Q: What does r2SCAN shifted to the HSE06 gap + spin-orbit coupling give for Rb3Bi3ZrS8 (rubidium bismuth zirconium sulfide) (space group R-3m, #166)?
A: The refractive index perpendicular to the c axis at 589 nm is 3.54 and the refractive index along the c axis at 589 nm is 2.67.

Q: What does r2SCAN+rVV10 shifted to the HSE06 gap give for RbH3Se2 (space group Cmc21, #36)?
A: The refractive index along the a axis at 589 nm is 1.95, the refractive index nb at 589 nm is 1.93 and the refractive index along the c axis at 589 nm is 1.96.

Task: estimate the r2SCAN shifted to the HSE06 gap result for LuAl3C3 (lutetium aluminum carbide) (space group P63/mmc, #194).
Answer: refractive index perpendicular to the c axis at 589 nm 3.62 and refractive index along the c axis at 589 nm 3.52

Task: estimate the r2SCAN+rVV10 shifted to the HSE06 gap result for C20H18Br4Cl2I2N2O2 (space group P-1, #2).
Answer: refractive index at 589 nm for light polarized at 53° to b 0.19, refractive index at 589 nm for light polarized at 47° to b 1.95 and refractive index (589 nm, 31° from c) 2.10

Task: estimate the r2SCAN+rVV10 shifted to the HSE06 gap result for TmKGeCl6 (space group P312, #149).
Answer: refractive index perpendicular to the c axis at 589 nm 1.88 and refractive index along the c axis at 589 nm 1.82

Q: What does r2SCAN shifted to the HSE06 gap give for LiAgMgF4 (lithium silver magnesium fluoride) (space group Imma, #74)?
A: The refractive index along the a axis at 589 nm is 1.51, the refractive index nb at 589 nm is 1.49 and the refractive index along the c axis at 589 nm is 1.50.

Q: What does r2SCAN+U shifted to the HSE06 gap give for FeScO3 (space group P63cm)?
A: The refractive index perpendicular to the c axis at 589 nm is 2.22 and the refractive index along the c axis at 589 nm is 2.25.

Task: estimate the r2SCAN+U shifted to the HSE06 gap result for Mn2(SO4)(OH)2 (space group C2/c).
Answer: refractive index for 589 nm light polarised at an angle of 25° to the a-axis 1.68, refractive index nb at 589 nm 1.69 and refractive index (589 nm, 50° from c) 1.70

Q: What does r2SCAN shifted to the HSE06 gap give for MgCuP (magnesium copper phosphide) (space group Pnma, #62)?
A: The refractive index along the a axis at 589 nm is 4.20, the refractive index nb at 589 nm is 4.06 and the refractive index along the c axis at 589 nm is 4.49.

Task: estimate the r2SCAN shifted to the HSE06 gap result for KTl4F5 (potassium thallium fluoride) (space group I4/m, #87).
Answer: refractive index perpendicular to the c axis at 589 nm 2.01 and refractive index along the c axis at 589 nm 2.02

Task: estimate the r2SCAN+U shifted to the HSE06 gap result for Mg4FeO5 (space group P-1).
Answer: refractive index for 589 nm light polarised at an angle of 42° to the a-axis 1.81, refractive index (589 nm, 20° from c) 1.82 and refractive index at 589 nm for light polarized at 36° to b 1.82

Task: estimate the r2SCAN shifted to the HSE06 gap result for Ca2BiInO6 (calcium bismuth indium oxide) (space group P21/c, #14).
Answer: refractive index for 589 nm light polarised at an angle of 26° to the a-axis 2.22, refractive index nb at 589 nm 2.23 and refractive index (589 nm, 61° from c) 2.23

Q: What does r2SCAN+rVV10 shifted to the HSE06 gap give for Pa2SCl8 (space group C2/m, #12)?
A: The refractive index at 589 nm normal to the ab plane is 1.96, the refractive index nb at 589 nm is 2.03 and the refractive index along the a axis at 589 nm is 2.49.

Task: estimate the r2SCAN shifted to the HSE06 gap result for CaV2O6 (calcium vanadium oxide) (space group P-31m, #162).
Answer: refractive index perpendicular to the c axis at 589 nm 2.76 and refractive index along the c axis at 589 nm 2.37

Q: What does r2SCAN+rVV10 shifted to the HSE06 gap give for PSe2 (space group C2/m, #12)?
A: The refractive index at 589 nm normal to the ab plane is 3.64, the refractive index nb at 589 nm is 5.07 and the refractive index along the a axis at 589 nm is 5.97.

Q: What does r2SCAN shifted to the HSE06 gap + spin-orbit coupling give for Pb2MgB2O6 (space group C2/m, #12)?
A: The refractive index at 589 nm nearly normal to the ab plane is 2.13, the refractive index nb at 589 nm is 2.28 and the refractive index for 589 nm light polarised at an angle of 8° to the a-axis is 2.34.

Task: estimate the r2SCAN+rVV10 shifted to the HSE06 gap result for NbP2Se6 (space group P1, #1).
Answer: refractive index (589 nm, 53° from c) 3.31, refractive index at 589 nm for light polarized at 31° to b 3.81 and refractive index for 589 nm light polarised at an angle of 24° to the a-axis 3.84

Q: What does r2SCAN shifted to the HSE06 gap give for Nb2O5 (niobium oxide) (space group P1, #1)?
A: The refractive index at 589 nm for light polarized at 31° to b is 2.21, the refractive index (589 nm, 16° from c) is 2.22 and the refractive index for 589 nm light polarised at an angle of 22° to the a-axis is 2.24.

Q: What does r2SCAN shifted to the HSE06 gap + spin-orbit coupling give for Ra2PoF8 (space group Imm2, #44)?
A: The refractive index along the a axis at 589 nm is 1.74, the refractive index nb at 589 nm is 1.76 and the refractive index along the c axis at 589 nm is 1.69.

Task: estimate the r2SCAN+rVV10 shifted to the HSE06 gap result for K3NpCl7 (space group Cm).
Answer: refractive index for 589 nm light polarised at an angle of 7° to the a-axis 1.68, refractive index at 589 nm nearly normal to the ab plane 1.69 and refractive index nb at 589 nm 1.70

Task: estimate the r2SCAN+rVV10 shifted to the HSE06 gap result for C11H18O3 (space group P21, #4).
Answer: refractive index for 589 nm light polarised at an angle of 12° to the a-axis 1.55, refractive index nb at 589 nm 1.59 and refractive index (589 nm, 13° from c) 1.66

Q: What does r2SCAN+U shifted to the HSE06 gap give for Tl3SnV2F9 (thallium tin vanadium fluoride) (space group P-3m1, #164)?
A: The refractive index perpendicular to the c axis at 589 nm is 2.01 and the refractive index along the c axis at 589 nm is 2.02.

Task: estimate the r2SCAN+rVV10 shifted to the HSE06 gap result for the Cs-Rb-Na-Bi compound CsRbNaBi (space group P-3m1, #164).
Answer: refractive index perpendicular to the c axis at 589 nm 3.05 and refractive index along the c axis at 589 nm 3.37

Q: What does r2SCAN+U shifted to the HSE06 gap give for Li8CoO5F (space group P1)?
A: The refractive index (589 nm, 12° from c) is 1.69, the refractive index along the a axis at 589 nm is 1.73 and the refractive index at 589 nm for light polarized at 30° to b is 1.74.